Simulation summary

At the RPBE level, titanium substituted for silicon at the Σ11 (113)[1$\bar{1}$0] symmetrical tilt grain boundary in fluorite-structured CoSi$_{2}$ (A = 0.94 nm² per solute) (remark: not checked against measurements) shows a solute binding energy at the most stable site relative to a substitutional site in bulk CoSi$_{2}$, negative if bound of -0.51 eV.